At the r²SCAN level, interstitial Cl in Ni3Si [Pm-3m] (another low site, Cl next to 6 Ni and 2 Si, host Ni displaced off the lattice sites, 1.24 Å from the nearest ideal Ni site) shows a d_min(Cl-Ni) of 1.99 angstrom and a d_min(Cl-Si) of 2.40 angstrom.